Computed values

* Al$_{2}$Ti(10$\bar{1}$0) [P6$_{3}$/mmc], slab thickness = 13.2 Å: r2SCAN+rVV10 work function φ 4.15 eV